Computed values

r2SCAN gives monoclinic lithium cadmium plutonium oxide (LiCdPuO5) (C2/c, No. 15) an average electron effective mass of 5.20 mₑ.

r2SCAN+rVV10 predicts that cubic Cs2PoCl6 (Fm-3m, No. 225) has an average electron effective mass of 0.66 mₑ.

r2SCAN+rVV10 gives monoclinic C16H14CdN6 (P2_1/c, No. 14) an average electron effective mass of 7.30 mₑ.

r2SCAN predicts that orthorhombic strontium zinc fluoride (SrZnF4) (Cmc2_1, No. 36) has an average electron effective mass of 0.55 mₑ.

r2SCAN gives trigonal SrZr(PO4)2 (P-3m1, No. 164) an average electron effective mass of 0.92 mₑ.

r2SCAN+rVV10 gives triclinic potassium copper chloride (K2Cu2Cl7) (P-1, No. 2) an average electron effective mass of 3.30 mₑ.

r2SCAN+U gives NiMn2O4 (Imma) an average electron effective mass of 0.99 mₑ.

r2SCAN+rVV10 predicts that orthorhombic sodium thallium chloride (Na2TlCl3) (Pmc2_1, No. 26) has an average electron effective mass of 0.76 mₑ.

r2SCAN predicts that Na2YPuO6 (R3) has an average electron effective mass of 8.30 mₑ.

r2SCAN gives orthorhombic ordered In0.5Al0.5N (Pmc2_1, No. 26) an average electron effective mass of 0.21 mₑ.

r2SCAN gives RbLa3F10 (Fm-3m) an average electron effective mass of 4.30 mₑ.

r2SCAN+U predicts that Fr2TlCrF6 (Fm-3m) has an average electron effective mass of 1.80 mₑ.